Within DD-RSH-CAM, Ba on Al's site in InAl3As4 (P-43m) (an ordered alloy) is found to have a distance between Ba and its nearest neighbor As in the -1 charge state of 3.00 Å and a displacement of Ba from the lattice site in charge state -1 of 0.63 Å. Within DFT (r2SCAN), Ba<sub>Al</sub> in luzonite Ga<sub>0.75</sub>Al<sub>0.25</sub>As (chemically ordered alloy) is found to have a distance between Ba and its nearest neighbor As in the +1 charge state of 2.86 Å, a displacement of Ba from the lattice site in charge state +1 of 1.05 Å, a distance between Ba and its nearest neighbor As in the 0 charge state of 2.94 Å, a displacement of Ba from the lattice site in charge state 0 of 0.96 Å, a distance between Ba and its nearest neighbor As in the -1 charge state of 2.96 Å and a displacement of Ba from the lattice site in charge state -1 of 0.77 Å.